DFT results

Compound & Symmetry & Functional & D$_{calc}$ [g cm⁻³] & Energy above the lowest-energy combination of other phases [meV/atom] & Cohesive energy per atom [eV/atom] \\
\hline
sodium hexafluoroniobate & Fm-3m & r²SCAN & 2.62 & -47 & 4.96 \\